- H-loss channel forming LaCl2⁻ in DEA to gaseous LaHCl2: PBE0-D3(BJ)//ωB97X-D3(BJ) (remark: not checked against measurements) thermochemical reaction threshold ΔE(0 K) 1.65 eV
- gas-phase DEA channel BCl2(O2CH) + e⁻ → BCl2⁻ + O2CH: PBE0-D3(BJ)//ωB97X-D3(BJ) (remark: not checked against measurements) thermochemical reaction threshold ΔE(0 K) 4.19 eV